When TaRu8 (I4/mmm) is calculated with GFN1-xTB (tight binding), the mean atomic volume is 14.0 Å^3/atom.
We ran HSE06 hybrid DFT on ordered Mg₀.₄Cd₀.₆Te (I-4m2, #119) and found that its mean atomic volume is 34.7 Å^3/atom.